Computed values

At the r2SCAN level, Ba(ClO₃)₂ (space group Fdd2, orthorhombic) shows a largest longitudinal e of 0.15 C/m², a largest longitudinal d of 5.7 pC/N, a largest shear d of 17.8 pC/N, a size of hydrostatic d of 0.0 pC/N, a largest longitudinal g of 96.3 mV m/N and a largest thickness coupling k2 of 0.7 %.
According to r2SCAN, low cristobalite (SiO₂) has a largest longitudinal e of 0.00 C/m², a largest longitudinal d of 0.0 pC/N, a largest shear d of 0.1 pC/N, a size of hydrostatic d of 0.0 pC/N, a largest longitudinal g of 0.0 mV m/N and a largest thickness coupling k2 of 0.0 %.
At the r2SCAN+rVV10 and r2SCAN level, AgIn5Te8 (space group P-42m) shows a largest longitudinal e of 0.19 C/m², a largest longitudinal d of 4.8 pC/N, a largest shear d of 8.7 pC/N, a size of hydrostatic d of 0.0 pC/N, a largest longitudinal g of 42.5 mV m/N and a largest thickness coupling k2 of 0.6 %.
At the r2SCAN+U and HSE06 level, V2MoSiO6 (space group P1) shows a largest longitudinal e of 0.85 C/m², a largest longitudinal d of 5.4 pC/N, a largest shear d of 9.6 pC/N, a size of hydrostatic d of 1.3 pC/N, a largest longitudinal g of 46.7 mV m/N and a largest thickness coupling k2 of 1.8 %.
According to r2SCAN+U and HSE06, LaMgMnSnO₆ (space group Pc, monoclinic) has a largest longitudinal e of 1.20 C/m², a largest longitudinal d of 8.2 pC/N, a largest shear d of 13.0 pC/N, a size of hydrostatic d of 4.4 pC/N, a largest longitudinal g of 46.0 mV m/N and a largest thickness coupling k2 of 4.5 %.
According to r2SCAN, Na₂SiO₃ (space group Cmc2₁, orthorhombic) has a largest longitudinal e of 0.56 C/m², a largest longitudinal d of 5.7 pC/N, a largest shear d of 7.1 pC/N, a size of hydrostatic d of 1.4 pC/N, a largest longitudinal g of 96.0 mV m/N and a largest thickness coupling k2 of 4.3 %.
According to r2SCAN+rVV10 and r2SCAN, Ag2InAlSe4 (space group I-4) has a largest longitudinal e of 0.31 C/m², a largest longitudinal d of 9.2 pC/N, a largest shear d of 20.4 pC/N, a size of hydrostatic d of 0.0 pC/N, a largest longitudinal g of 103 mV m/N and a largest thickness coupling k2 of 1.4 %.
At the r2SCAN level, Ba2ZnGe2O7 (space group P-421m) shows a largest longitudinal e of 0.10 C/m², a largest longitudinal d of 1.4 pC/N, a largest shear d of 4.0 pC/N, a size of hydrostatic d of 0.0 pC/N, a largest longitudinal g of 17.4 mV m/N and a largest thickness coupling k2 of 0.1 %.
At the r2SCAN level, Ba3Ta6Si4O26 (space group P-62m) shows a largest longitudinal e of 0.56 C/m², a largest longitudinal d of 3.3 pC/N, a largest shear d of 6.6 pC/N, a size of hydrostatic d of 0.0 pC/N, a largest longitudinal g of 17.8 mV m/N and a largest thickness coupling k2 of 0.7 %.
According to r2SCAN, InGa₂N₃ (space group Cmc2₁, orthorhombic) has a largest longitudinal e of 1.07 C/m², a largest longitudinal d of 4.7 pC/N, a largest shear d of 6.4 pC/N, a size of hydrostatic d of 0.2 pC/N, a largest longitudinal g of 41.0 mV m/N and a largest thickness coupling k2 of 3.2 %.
At the r2SCAN+rVV10 and r2SCAN level, HgCdS₂ (space group Pna2₁, orthorhombic) shows a largest longitudinal e of 0.61 C/m², a largest longitudinal d of 14.4 pC/N, a largest shear d of 25.1 pC/N, a size of hydrostatic d of 1.0 pC/N, a largest longitudinal g of 105 mV m/N and a largest thickness coupling k2 of 3.2 %.
At the r2SCAN+U and HSE06 level, FeOF (space group Pmn2₁, orthorhombic) shows a largest longitudinal e of 0.86 C/m², a largest longitudinal d of 5.4 pC/N, a largest shear d of 10.7 pC/N, a size of hydrostatic d of 2.7 pC/N, a largest longitudinal g of 42.3 mV m/N and a largest thickness coupling k2 of 2.5 %.